First-principles data

PBEsol+D3(BJ) predicts that ZnHgBa4Cu2O8 (space group #139) (remark: doubtful: it includes the strain energy of another functional's geometry) has a HgBa2CuO4–ZnBa2CuO4 mixing energy (P4/mmm endmembers as reference) of 1.573 meV per atom.